Task: estimate the r2SCAN+rVV10 result for w-ZnO with Na at 8.33% of the metal sites and charge-balancing vacancies at 4.17% of the O sites (fully relaxed, single Zn$_{44}$Na$_4$O$_{46}$ SQS) (remark: this method missed its lab check).
Answer: in-plane optical dielectric constant (perpendicular to c) 4.32 and optical dielectric constant along the c-axis 4.39

Q: What does r2SCAN+rVV10 give for cadmium-doped wurtzite ZnO (25% of cation sites) ((0001) film, equibiaxial strain 0%, one SQS realization, cell contents Zn$_{36}$Cd$_{12}$O$_{48}$) (remark: this method missed its lab check)?
A: The in-plane optical dielectric constant (perpendicular to c) is 5.05 and the optical dielectric constant along the c-axis is 5.06.

Task: estimate the DFT-LDA result for (Ca, Ti)-codoped w-Al$_{0.67}$Sc$_{0.33}$N with Ca on 8.33% and Ti on 8.33% of cation sites (fully relaxed, single Al$_{24}$Sc$_{16}$Ti$_4$Ca$_4$N$_{48}$ SQS) (remark: the same calculation in r2SCAN+rVV10 missed its lab check).
Answer: in-plane optical dielectric constant (perpendicular to c) 5.97 and optical dielectric constant along the c-axis 6.37

Task: estimate the HSE06 hybrid DFT result for (Na, B)-codoped w-ZnO with Na on 8.33% and B on 8.33% of cation sites (fully relaxed, single Zn$_{40}$Na$_4$B$_4$O$_{48}$ SQS) (remark: the same calculation in r2SCAN+rVV10 missed its lab check).
Answer: in-plane optical dielectric constant (perpendicular to c) 3.48 and optical dielectric constant along the c-axis 3.55